| Crystal | Space group | Functional | V/N [Å^3/atom] |
|---|---|---|---|
| monoclinic Si4VW | C2/m, monoclinic | DFT-PBE | 13.3 |